Q: What does RPBE give for a silicon dangling bond back-bonded to three silicon atoms near the interface of Al2O3 with Si(001) (0.9 Å into the Si from interface 1, the upper (001) face of Si against Al2O3, total charge 0, reaction: Si-H → bare Si + H in a nearby bond) (remark: one path at one site in one model; the products have a lower arrangement; the same calculation in HSE06 missed its lab check)?
A: The barrier height for the reverse reaction is 0.33 eV and the ΔE = E_final − E_initial is 1.40 eV.

Task: estimate the r2SCAN on r2SCAN+rVV10 geometries result for one H2O molecule in amorphous SiBCN with 8% H (modelled as Si28B24N54C8H10) (at one cell's bottleneck, in a ring of 4 Si, 5 B and 9 N atoms, centred 1.78 Å from the nearest atom of the undisturbed glass, closest contact O to H 1.86 Å) (remark: not checked against measurements; the glass is a bond-switching model; for the intact gas, which may also react with the glass; a lower path may be missing).
Answer: activation energy for permeation, from the gas phase to the top of the easiest path through the glass 0.01 eV and migration energy E_m (deepest site to the peak of the lowest-barrier path across the glass) 0.72 eV